Computed values

formula  space group  functional  lead of parallel spins over the best other order [meV per magnetic atom]
tetragonal FeMnAsO6  P-42_1m, tetragonal  r2SCAN+U  -45
tetragonal Mn2Na11I4Cl11  I-4m2, tetragonal  r2SCAN+U+rVV10  -52
Sr2Mn2PdSb4  P4mm  r2SCAN meta-GGA  -236
triclinic Cs3CoO5  P-1, triclinic  r2SCAN+U  -153